Q: What does PET-MAD-S 1.6 (machine-learned potential) give for Bi substituting for Se in MoSeTe (P-6m2) (1 in 8) (remark: doubtful: it includes the strain energy of another functional's geometry)?
A: The substitutional energy is 1.77 eV.

Task: estimate the vdW-DF-C09 result for P substituting for S in 2H-WS2 (P63/mmc) (under +2% of biaxial strain in the (0001) plane, 1 in 16).
Answer: substitutional energy 1.87 eV

Task: estimate the DFT (PBE) result for N substituting for C (site 1 of 2) in HfTa2C3 (C2/m) (1 in 15).
Answer: substitutional energy -0.93 eV

Task: estimate the r2SCAN+rVV10 result for Ta substituting for Nb (site 2 of 2) in Nb2WMoS8 (Pmm2) (1 in 4).
Answer: substitutional energy -0.01 eV

Q: What does DFT (PBEsol) give for a Ni dopant on a Fe site in tetragonal Al$_{5}$Cu$_{4}$Fe (P4/mmm) (substituted fraction x = 1/4)?
A: The substitutional energy is -0.31 eV.

Q: What does DFT (r2SCAN) give for Cd substituting for Na in NaOH (Pbcm) (1 in 8) (remark: doubtful: it includes the strain energy of another functional's geometry)?
A: The substitutional energy is 3.34 eV.

Task: estimate the AM05 result for N substituting for O (next to 2 Zr) in Pb2ZrTiO6 (Pm) (1 in 18) (remark: doubtful: it includes the strain energy of another functional's geometry).
Answer: substitutional energy 4.90 eV

Task: estimate the DFT (PBEsol) result for a Zn dopant on a Li site in antifluorite Li$_{2}$O (substituted fraction x = 1/16).
Answer: substitutional energy 4.00 eV

Task: estimate the MACE-MPA-0 (machine-learned potential) result for a N dopant on an O site (site 4 of 5) in monoclinic La$_{2}$Si$_{2}$O$_{7}$ (P2$_{1}$/m) (substituted fraction x = 1/28).
Answer: substitutional energy 4.78 eV

Q: What does PW91 give for an As dopant on a Si site (site 6 of 7) in monoclinic ordered Ge$_{0.3}$Si$_{0.7}$ (Cm) (substituted fraction x = 1/21) (remark: doubtful: it includes the strain energy of another functional's geometry)?
A: The substitutional energy is 0.51 eV.

Q: What does LAK give for a Pb dopant on a Sb site (site 2 of 2) in triclinic ordered Sb$_{2}$Se$_{1.5}$Te$_{1.5}$ (P$\bar{1}$) (substituted fraction x = 1/12) (remark: doubtful: it includes the strain energy of another functional's geometry)?
A: The substitutional energy is -0.71 eV.

Task: estimate the DFT (PBEsol) result for a Pd dopant on a Cu site in trigonal CuAl$_{2}$ (P$\bar{3}$m1) (substituted fraction x = 1/9).
Answer: substitutional energy -1.40 eV

Q: What does AM05 give for a Sn dopant on a Zr site in tetragonal TaZr$_{2}$C$_{2}$N (I4/mmm) (substituted fraction x = 1/10) (remark: doubtful: it includes the strain energy of another functional's geometry)?
A: The substitutional energy is 5.85 eV.

Q: What does PBE+D3(BJ) give for I substituting for S (site 3 of 4) in NbW2S4Se2 (Cm) (1 in 12)?
A: The substitutional energy is 1.09 eV.

Task: estimate the DFT (LDA) result for a Cu dopant on an Ag site in rock-salt AgCl (substituted fraction x = 1/16) (remark: doubtful).
Answer: substitutional energy 0.29 eV

Task: estimate the DFT (r2SCAN) result for an As dopant on a S site (site 4 of 5) in a sheet of MoW$_{2}$Nb$_{2}$S$_{10}$ (substituted fraction x = 1/20).
Answer: substitutional energy 2.19 eV

Task: estimate the DFT (PBEsol) result for a Sn dopant on an Al site (site 2 of 5) in monoclinic Al$_{5}$GaSb$_{6}$ (Pm) (substituted fraction x = 1/10) (remark: doubtful).
Answer: substitutional energy 0.84 eV

Q: What does SevenNet-0 (machine-learned potential) give for a F dopant on an O site (next to 2 Hf and 1 Sn) in orthorhombic SnHfO$_{4}$ (Cmmm) (substituted fraction x = 1/16)?
A: The substitutional energy is 0.45 eV.

Q: What does DFT (PBE) give for a Fe dopant on an Al site (site 2 of 3) in triclinic Ga$_{2}$InAl$_{3}$N$_{6}$ (P1) (substituted fraction x = 1/9)?
A: The substitutional energy is 3.72 eV.

Q: What does PBEsol+D3(BJ) give for a Sb dopant on a Si site (6-fold site) in rhombohedral ordered Sn$_{0.5}$Ge$_{1.5}$SiN$_{4}$ (R3m) (substituted fraction x = 1/4) (remark: doubtful: it includes the strain energy of another functional's geometry)?
A: The substitutional energy is 5.24 eV.

Task: estimate the r2SCAN+rVV10 result for In substituting for Si (next to 4 Sn) in Si2SnGe (Pmm2) (1 in 12) (remark: doubtful: it includes the strain energy of another functional's geometry).
Answer: substitutional energy 0.55 eV

Q: What does optB86b-vdW give for an As dopant on a Se site (site 3 of 4) in triclinic ordered InTe$_{0.5}$Se$_{0.5}$ (P1) (substituted fraction x = 1/8) (remark: doubtful: it includes the strain energy of another functional's geometry)?
A: The substitutional energy is 1.40 eV.

Task: estimate the DFT (LDA) result for a Sn dopant on an In site in trigonal ordered In$_{0.25}$Ga$_{0.75}$Se (P3m1) (substituted fraction x = 1/4) (remark: doubtful: it includes the strain energy of another functional's geometry).
Answer: substitutional energy 1.20 eV

Q: What does AM05 give for a Sb dopant on a Mg site (site 2 of 2) in rhombohedral ordered Mg$_{0.4}$Zn$_{0.6}$S (R3m) (substituted fraction x = 1/8) (remark: doubtful: it includes the strain energy of another functional's geometry)?
A: The substitutional energy is 4.53 eV.